BaSrFe2Rh2P4 [#21]
functional: WC
remark: doubtful: it includes the strain energy of another functional's geometry
mixing enthalpy with respect to I-4m2 BaFeRhP2 and I-4m2 SrFeRhP2: 6.585 meV/atom